Compound & Symmetry & Functional & Bulk modulus [GPa] \\
\hline
GeInO$_{7}$ScSi & P1, #1 & PBE & 138 \\
Ga$_{3}$In$_{2}$P$_{5}$ & R3m, #160 & PET-OMAD-S+D3(BJ) (machine-learned potential) & 77 \\
Cl$_{6}$CsRbSr$_{2}$ & Amm2, #38 & PBE & 17 \\
C$_{4}$NbTa$_{4}$V & C2/m, #12 & PET-OMat-S (machine-learned potential) & 250 \\